DFT results

At the r2SCAN+rVV10 level, the removal of one surface atom as H2O(g) on initially bare hexagonal La2O3(0001), after adsorbing 7.5 HCl per nm² (1.20 nm² cell) (remark: not checked against measurements; a rebuilt layer, which a real surface needn't reach; an upper bound) shows an energy of removal at the most favourable site found, using surface ligands where any are needed of 1.88 eV.

At the r2SCAN on HSE06 geometries level, Ba on Hf's site next to Zr on Hf's site in monoclinic HfO2 (P21/c) (charge -1, spin 1/2, about C1 symmetry, nucleus: Ba with 8 O at 2.38 to 3.28 Å, part of the defect, 4.43 Å from the atom with the most spin) (remark: this charge is never the stable one) shows a C$_Q$(¹³⁷Ba) of -120 MHz and a site spin magnetisation (Voronoi-cell integration) of 0.025 electrons.

According to HISS, a pair made of Ca incorporated on the Ga sublattice and a missing Ga atom in β-Ga$_2$O$_3$ (No. 12) (Ga sites with 4 O ligands, mean bond length 1.84 Å, and 6 O ligands, mean bond length 2.00 Å, net spin moment 1 μB when the charge is +1 and 2 μB when it is 0) (remark: the same atoms are lower as another defect; the spin is unsure; may be a broken-symmetry spin state; the host also self-traps holes; such values missed their lab check) has a vertical emission energy for recombination of a valence band hole with the defect in charge state 0 of 0.28 eV and a vertical photoionisation energy for hole release from charge state +1 of 3.21 eV.

At the hybrid DFT (HSE06) level, a pair made of a substitutional Au dopant and a substitutional Sb dopant in Si (charge +1, spin 1/2, about Cs symmetry, nucleus: Au with 3 Si at 2.41 to 2.42 Å and 1 Sb at 2.61 Å, part of the defect, 2.42 Å from the atom with the most spin) (remark: transition-metal guests' couplings missed their lab check; the ground state is unsure) shows an isotropic HFCC of gold-197 of -34.7 MHz and a ¹⁹⁷Au hyperfine anisotropy parameter (A$_∥$ − a$_{iso}$)/2 of 19.7 MHz.

At the RPBE level, Mo substituting for Ni at the coincidence interface of NiAl(110) with bcc Ta(110) (Γ = 1/0.70 atoms/nm², 2:3 interface supercell, twisted by 0°, Ta lattice strained 0.1% and 0.1%) (remark: the same calculation in r2SCAN missed its lab check; an idealized interface, with no sites tried inside the Ta; the conductor would break within itself first) shows a Rice-Wang embrittlement energy per solute atom, signed negative for embrittlers and positive for cohesion enhancers, solute ending up on the Ta fracture surface of 1.10 eV.

According to TASK, In substituting for As near the interface between HfO$_2$ and In-terminated InAs(001) (5.0 Å into the InAs from interface 2, the lower cation-terminated (001) face of InAs against HfO2, at a site bonded to 4 In) (remark: one site in one model; one charge is only metastable; the same calculation in HSE06 missed its lab check) has a +2/+1 CTL relative to the InAs VBM of -0.23 eV and a -1/-2 CTL relative to the InAs VBM of 0.75 eV.

According to RPBE, Al diffusion along the (11$\bar{2}$3)[1$\bar{1}$00] symmetric tilt grain boundary in hcp Ru (remark: the same calculation in r2SCAN missed its lab check) has an energy of Al in the substitutional position above its ground-state configuration there of 0.00 eV, an energy of the Al_Ru–V_Ru pair relative to the most stable Al state there of 1.46 eV and an excess energy of interstitial or interstitialcy Al over the most favorable Al state there of 1.58 eV.

At the hybrid DFT (HSE06) level, a pair made of Zn incorporated on the Al sublattice and Zr incorporated on the Al sublattice in Al1 N1 (most stable geometry for each charge state) (remark: not checked against measurements) shows a lowest principal elastic dipole moment at charge -1 and E$_F$ = E$_v$ (positive sign: defect expands the lattice) of 5.0 eV, an intermediate principal value of the elastic dipole tensor (positive = expansive) for charge state -1, Fermi level at the VBM of 24.2 eV and a maximum eigenvalue of the elastic dipole tensor P$_{ij}$ for q = -1 and E$_F$ = E$_{VBM}$ (positive = expansive) of 25.9 eV.

According to RPBE on rescaled rev-vdW-DF2 geometries, outdiffusion of phosphorus at the TaSi$_2$(10$\bar{1}$2) surface with Si termination (1.0 P atoms/nm², from the lowest-energy site at a depth of 2.15–4.3 Å to the lowest-energy site within 2.15 Å below the surface) (remark: not checked against measurements; metastable, as a structure with a displaced host atom lies over 1 eV lower; a lower route may have been missed; the saddle leads to a state with a displaced host atom; not the effective barrier, as the route passes a lower minimum that would trap the atom) has an E$_{TS}$ − E$_{IS}$ without zero-point energy of 0.18 eV.

At the r2SCAN+rVV10 level, a polar Pca2_1 Hf$_{0.5}$Zr$_{0.5}$O$_2$(001) slab between the Ta faces of two TaN(111) electrodes shorted together (thickness 8 cation planes, ordered alloy, rock-salt TaN strained to the film's in-plane lattice, abrupt single-domain, P relative to the cubic fluorite reference, top interface reduced by 1/2 O per outermost cation, P oriented toward the top interface) (remark: not checked against measurements; an electrode reconstructed) shows a zero-field out-of-plane polarisation of the structure at the film centre, referenced to the cubic fluorite phase of 49.9 μC/cm2, an electric displacement field at the center of the film of 48.8 μC/cm2 and a relative change in out-of-plane lattice spacing from bulk to film center at the same in-plane lattice of 0.1 %.

At the rev-vdW-DF2 level, the reaction Ta(CH3O)4(NH2)* → Ta(CH3OH)(CH3O)3(NH)* on N-terminated ε-TaN(10-11) (remark: this method missed its lab check; a bond is so stretched that an adsorbate may be little more than its pieces) shows a reaction barrier measured from the adsorbed reactant of 1.29 eV.

According to PBEsol on HSE06 geometries, a pair made of N incorporated on the O sublattice and Na incorporated on the Mg sublattice in Mg1 O1 (charge -1, spin 1/2, about C4v symmetry, nucleus: Mg with 5 O at 2.09 to 2.14 Å and 1 N at 2.12 Å, 2.12 Å from the atom with the most spin, mean of 4 alike) has a magnesium-25 quadrupole coupling constant eQV_zz/h of -5.43 MHz and a site spin magnetisation (Voronoi-cell integration) of -0.002 electrons.

At the PBEsol on r2SCAN geometries level, gold interstitial in amorphous Pd$_{80}$Si$_{20}$ (relaxed from the largest voids, site-averaged) (remark: not checked against measurements; a learned potential made the glass) shows a solution energy with bulk gold as the reference state of 0.70 eV.

At the rev-vdW-DF2 level, atomic H adsorbed on Rh(211) precovered with 2.2 acac per nm² (1.78 nm² cell, acac: acetylacetonate) shows a Bader net charge Q$_{ads}$ of -0.14 e, an adsorption-induced work function shift Δφ of 0.00 eV and an upper end of the adsorbate's harmonic vibrational spectrum of 1154 cm⁻¹.

At the DFT (PBEsol) level, Ag at the Ir/β-Si$_3$N$_4$ coincidence phase boundary, (111) plane of Ir against (0001) plane of β-Si$_3$N$_4$ (Γ = 1/1.60 atoms/nm², 25:3 interface supercell, twisted by 30°, Si$_3$N$_4$ lattice strained 3.2% and 3.2%) (remark: the same calculation in r2SCAN missed its lab check; an idealized interface, with no sites tried inside the Si3N4; the fracture surfaces are metastable; includes a transfer of charge that parted faces wouldn't have) shows a Rice-Wang change in work of separation per solute atom, solute on the Si$_3$N$_4$ fracture surface (negative if embrittling) of 0.57 eV.

At the non-spin-polarized r2SCAN+rVV10//rev-vdW-DF2 level, the CHC* + O* → C2* + OH* step on the (100) surface of Ir (remark: the same calculation in rev-vdW-DF2 missed its lab check; these minima needn't be the lowest) shows an intrinsic forward barrier from the minimum immediately before the transition state of 1.261 eV and a reverse barrier from the local minimum just after the transition state of 0.628 eV.

According to r2SCAN on HSE06 geometries, Tc on Al's site in alpha-Al2O3 (R-3c) (charge +1, spin 3/2, about C3 symmetry, nucleus: Al with 6 O at 1.82 to 2.01 Å, 2.86 Å from the atom with the most spin, mean of 3 alike) (remark: the isotropic part lacks core polarization) has an a$_{iso}$(²⁷Al) of 5.59 MHz and a b(²⁷Al) = (A$_∥$ − A$_{iso}$)/2 of 0.84 MHz.

According to hybrid DFT (HSE06), an O vacancy with added NH near the interface of orthorhombic Hf$_{0.5}$Zr$_{0.5}$O$_2$(100) on amorphous Al$_2$O$_3$ (d$_{int}$ = 0.7 Å (in a-Al$_2$O$_3$, from interface #1)) (remark: one site in one model) has a spin-only total magnetic moment of the supercell, charge state +2 of 0.00 μ_B.

According to HSE06 on r2SCAN geometries, an O atom (bonded to 1 In, 1 Ga and 1 Zn; 3.28 Å from the defect) at an O vacancy (charge 0; the missing O was bonded to 1 In and 2 Ga; nearest metals Ga at 1.5 Å, In at 1.9 Å, Ga at 2.4 Å, Ga at 3.3 Å and Ga at 3.7 Å) in amorphous InGaZnO_x (In/Ga/Zn molar ratio 2/3/1) (remark: such values missed their lab check; a learned potential made the glass) has a C_Q(¹⁷O) of 4.55 MHz.

According to hybrid DFT (HSE06), a pair made of As incorporated on the Si sublattice and Zr incorporated on the Si sublattice in α-quartz SiO$_2$ (charge 0, spin 1/2, about C1 symmetry, nucleus: As with 4 O at 1.72 to 1.86 Å, part of the defect and with the most spin) (remark: this charge is never the stable one; the isotropic part lacks core polarization; in a test radical the isotropic part was over 25% off the all-electron value) has an arsenic-75 hyperfine tensor eigenvalue with the smallest absolute value of 3890 MHz, a principal HFCC A(⁷⁵As), intermediate in magnitude of 3928 MHz and a principal HFCC A(⁷⁵As), greatest in magnitude of 4226 MHz.

According to r2SCAN+rVV10 on rev-vdW-DF2 geometries, an ordered monolayer of the thiol C11H25NS (R-SH → RS* + H*, R = 11-aminoundecyl, H* on a surface anion) on unfunctionalized GaN(10$\bar{1}$0) (molecules packed at 2.43 per nm², 2 to a cell) (remark: this kind of calculation missed its lab check; such changes were mostly too negative) has a ΔΦ (vacuum level shift, no band bending) of -0.65 eV.

According to DFT (r2SCAN), an In atom (bonded to 6 O; 3.89 Å from the defect) at interstitial H (charge -1; as a hydroxyl; nearest metals Ga at 2.3 Å, Ga at 2.5 Å, Ga at 2.5 Å, Ga at 2.6 Å and In at 3.0 Å) in amorphous ternary oxide containing indium and gallium in a mole ratio of 1 to 2 (remark: not checked against measurements; a learned potential made the glass; metals trap two of the electrons, and in HSE06 such forms are almost never as stable as charge +1; includes a lasting rearrangement of the glass; without the cell's charged background, about 0.2 eV higher per unit of positive charge; with the core hole its sign may differ) has an initial-state In 1s core-level shift (CLS) from the mean In binding energy in the defect-free film of -0.02 eV and an initial-state In 1s core-level shift (CLS) from the same atom's binding energy in the pristine structure of -0.02 eV.

According to r2SCAN+rVV10, Hf$_{0.25}$Zr$_{0.75}$O$_2$ (polar orthorhombic Pca2₁) doped with Sr on 6.25% of the cation sublattice and charge-balanced by vacancies on 3.12% of O sites (zero stress, single Zr$_{23}$Hf$_7$Sr$_2$O$_{62}$ SQS, homogeneous polarization switching via Pbcm, O ions crossing the cation planes) (remark: not checked against measurements) has a polarization reversal barrier of 123.5 meV per formula unit, an end-point energy difference of the switching path (final minus initial) at fixed dopant arrangement of 0.5 meV per formula unit and a spontaneous polarization P$_s$ (half the switched charge along c) of 62.0 μC/cm2.

At the DD-PBE0 on r2SCAN geometries level, rhodium interstitial in amorphous MgSiO$_3$ (in charge state +1, E$_F$ = (E$_{VBM}$ + E$_{CBM}$)/2, averaged over the most favourable site per cell) (remark: not checked against measurements; a learned potential made the glass; the glass settled further in some cells) shows an E$_{sol}$ vs. isolated Rh atom of -2.59 eV.